silicon, substitutional sulfur impurity adjacent to a substitutional boron impurity, charge 0, spin 1/2, about C3v symmetry, nucleus: Si with 1 B at 2.02 Å and 3 Si at 2.36 to 2.38 Å, 2.02 Å from the atom with the most spin, mean of 3 alike by PBEsol on HSE06 geometries (remark: probably depends on the cell's size; the isotropic part lacks core polarization) → isotropic hyperfine interaction with the ²⁹Si nucleus 8.20 MHz, anisotropic part b of the silicon-29 hyperfine interaction (where A∥ = a + 2b) 0.12 MHz